Calculated properties

[r2SCAN meta-GGA] low-density non-crystalline InGaZnO4 (mass density 5.53 g/cm³), Ga atom (bonded to 4 O at 1.81 to 1.90 Å), no defects, quench #6 (remark: such values missed their lab check; a learned potential made the glass; the sign means little, as η is near 1): C_Q (e²qQ/h) of ⁷¹Ga = 20.3 MHz, EFG asymmetry parameter η = 0.91